crystal & system & functional & remark & result \\
\hline
unsupported 6-cation-layer ZrO$_2$ (001) slab cleaved from the monoclinic P21/c phase & each surface carrying 1 added H$_2$O per 27 Å² & r2SCAN+rVV10 & not checked against measurements; sensitive to the arrangement of H; the k-mesh can miss a band edge & electron affinity measured from the bulk E$_C$ to the mean of the two surface vacuum levels 2.92 eV \\
freestanding Hf$_{0.5}$Zr$_{0.5}$O$_2$ membrane with (100) faces and 8 cation layers, derived from the tetragonal P42/nmc polymorph & indexing cell 3.6 × 3.6 × 5.2 Å, alternate-plane Hf/Zr order, substitution per face: 2 × (2 F for one O) per 37 Å² & r2SCAN+rVV10 & not checked against measurements; it may have no barrier to the lower form; only metastable; the k-mesh can miss a band edge & electron affinity measured from the bulk E$_C$ to the mean of the two surface vacuum levels 5.10 eV \\
unsupported (011) nanosheet comprising 6 cationic layers of orthorhombic Pca21-HfO$_2$ & polar axis: c, adsorbates: none & r2SCAN+rVV10 & not checked against measurements; it may have no barrier to the lower form; only metastable; the k-mesh can miss a band edge & electron affinity from the bulk CBM at the positive polar surface 1.01 eV; electron affinity from the bulk CBM at the negative polar surface 2.32 eV \\